## Ca2FeSbO6 [P21/m], biaxially strained by +4.5% in the (100) plane, cell otherwise fixed
PBE results
remark: not the ground state
maximum site-projected spin moment: 3.956 Bohr magnetons
E_strain: 42.79 meV atom⁻¹
average in-plane stress (σxx + σyy)/2 (tensile > 0): 12.00 GPa

## Mn3Ni3SbP2 [P-6], (0001) in-plane biaxial strain of -1.2%
PBE results
electronic DOS in a window of about ±0.2 eV centered on the Fermi energy: 0.687 states/eV per atom
electron spin polarization in an energy window around EF: -31.87 %
maximum site-projected spin moment: 2.441 Bohr magnetons
E_strain: 2.623 meV atom⁻¹
average in-plane stress (σxx + σyy)/2 (tensile > 0): -2.899 GPa

## MoSeTe [P-6m2]
B3LYP results
calculated Eg (direct): 1.347 eV

## ordered Ge1.5Si1.5N4 [R-3m], [1-100] axis strained by +3.6%, remaining dimensions unchanged
PBEsol results
tension-positive uniaxial stress: 19.31 GPa

## PbSi2C2Sn [Imm2]
optB88-vdW results
electronic DOS in a window of about ±0.2 eV centered on the Fermi energy: 0.194 states/eV per atom

## Au5Ga [R32], (11-20) in-plane biaxial strain of +2%
PBEsol results
electronic DOS in a window of about ±0.2 eV centered on the Fermi energy: 0.332 states/eV per atom
average in-plane stress (σxx + σyy)/2 (tensile > 0): 1.514 GPa

## InAlAsSb [R3m], -2.4% biaxial strain in the (0001) plane
PBE0 results
calculated band gap: 1.20 eV

## Ca3NBi [Pm-3m], on the lattice of Sr3NBi
PBEsol results
remark: without LO-TO splitting
highest Γ-point phonon frequency: 242 cm⁻¹

## Pb3WO5BrCl [Cmcm], biaxially strained by -3% in the (010) plane, cell otherwise fixed
PBEsol0 results
calculated band gap: 3.81 eV

## CdCl2, 2D slab, in-plane uniaxial ε = +3%, ⊥ shortest lattice translation
revTPSS results
E_strain: 2.491 meV atom⁻¹
2D uniaxial stress σ (positive in tension): 0.703 N/m

## HfTi3Si4 [Pmmm]
PET-OMAD-S (machine-learned potential) results
volume: 14.9 A^3/atom

## CoNi2Ru [Cmmm]
PBE results
calculated band gap: 0.00 eV